Calculated properties

1. LaPdGeN (space group P4/nmm), (100) surface, 3.9 Å film: PBEsol E_surf 1.02 J m⁻²